ordered Hf0.75Zr0.25O2 in Pmm2
functional: rSCAN
remark: doubtful
direction-averaged hole mass mh (harmonic mean): 1.213 mₑ

GaTaO4 in C2
functional: MACE-MPA-0 (machine-learned potential)
cell volume per atom: 16.7 Å^3/atom

ordered Mg0.5Cd0.5S in P3m1, in the unit cell of MgCdSe2
functional: PBE
lowest zone-center optical phonon frequency (negative if imaginary): 71.41 cm⁻¹
mean electronic dielectric constant ε∞: 5.055
static refractive index n(0) averaged over directions: 2.248

Ag2S in Cmcm, -1.5% biaxial strain in the (001) plane
functional: PBEsol
maximum distance from Ag to its first-shell neighbors: 2.596 Å
perpendicular strain ε⊥ along the (001) normal: 2.771 %